ScYLa2O6 (P1) | LDA (remark: doubtful: it includes the strain energy of another functional's geometry) | mixing energy relative to Y3ScO6 and La3ScO6 in the R-3 structure 12.44 meV atom⁻¹